DFT results

- zinc-blende ZnS, vacancy–vacancy defect pair (VS–VZn), lowest-energy structure taken separately for each charge: HSE06 hybrid DFT (remark: not checked against measurements) relaxation volume (charge 0) 4.7 Å³, slope of the formation energy with tensile biaxial strain in the (001) plane (charge 0) -18 meV/%, slope of the formation energy with tensile strain under uniaxial stress along [110] (charge 0, minimum over orientations) -18 meV/%, slope of the formation energy with tensile strain under uniaxial stress along [110] (charge 0, maximum over orientations) -1 meV/%
- cobalt (P6_3/mmc, #194), phosphorus interstitial defect (P_i), ferromagnetic state, most favorable site, P–Co coordination number 8: RPBE (remark: rough, from a coarse k-mesh) relaxation volume 17.8 Å³
- zinc-blende gallium arsenide (F-43m, #216), arsenic–carbon defect pair (AsGa–CAs), lowest-energy structure taken separately for each charge: HSE06 hybrid DFT relaxation volume (charge -1, Fermi level at the valence band top) -17.2 Å³, relaxation volume (charge -1, Fermi level at the conduction band bottom) -35.9 Å³, slope of the formation energy with tensile biaxial strain in the (001) plane (charge -1, Fermi level at the valence band top) 89 meV/%, slope of the formation energy with tensile strain under uniaxial stress along [110] (charge -1, Fermi level at the valence band top, minimum over orientations) 37 meV/%, slope of the formation energy with tensile strain under uniaxial stress along [110] (charge -1, Fermi level at the valence band top, maximum over orientations) 50 meV/%
- monoclinic gallium oxide, magnesium–sulfur defect pair (MgGa–SO), lowest-energy structure taken separately for each charge: r2SCAN meta-GGA (remark: not checked against measurements) relaxation volume (charge +3, Fermi level at the valence band top) 16.8 Å³, relaxation volume (charge +3, Fermi level at the conduction band bottom) 38.4 Å³, slope of the formation energy with tensile biaxial strain in the (001) plane (charge +3, Fermi level at the valence band top) -101 meV/%, slope of the formation energy with tensile strain under uniaxial stress along [100] (charge +3, Fermi level at the valence band top) 24 meV/%
- wurtzite gallium nitride, iron–vacancy defect pair (FeGa–VGa), lowest-energy structure taken separately for each charge: DD-r2SCAN (remark: the spin is unsure; not checked against measurements) relaxation volume (charge 0) 3.8 Å³, slope of the formation energy with tensile biaxial strain in the (001) plane (charge 0) -86 meV/%, slope of the formation energy with tensile strain under uniaxial stress along [100] (charge 0, minimum over orientations) -31 meV/%, slope of the formation energy with tensile strain under uniaxial stress along [100] (charge 0, maximum over orientations) -25 meV/%
- A-lanthanum oxide, hafnium–vacancy defect pair (HfLa–VO), lowest-energy structure taken separately for each charge: DD-r2SCAN (remark: not checked against measurements) relaxation volume (charge +3, Fermi level at the valence band top) -4.0 Å³, relaxation volume (charge +3, Fermi level at the conduction band bottom) -2.5 Å³, slope of the formation energy with tensile biaxial strain in the (001) plane (charge +3, Fermi level at the valence band top) 197 meV/%, slope of the formation energy with tensile strain under uniaxial stress along [100] (charge +3, Fermi level at the valence band top, minimum over orientations) 37 meV/%, slope of the formation energy with tensile strain under uniaxial stress along [100] (charge +3, Fermi level at the valence band top, maximum over orientations) 39 meV/%
- calcium fluoride (Fm-3m, #225), oxygen interstitial defect (O_i), in the lowest-energy configuration along its migration path: r2SCAN meta-GGA (remark: a rival form or path lies close; not checked against measurements) relaxation volume (charge 0) 8.7 Å³
- AlCu (C2/m, #12), off-center N_Cu, the 4i Cu position whose shortest interatomic distance is 2.38 Å, to Al, lattice parameter β = 125°: r2SCAN meta-GGA (remark: another form may be the real one; another form has nearly the same energy) relaxation volume (240-site supercell) -1.8 Å³, displacement of the N defect atom from the center of its site 1.45 Å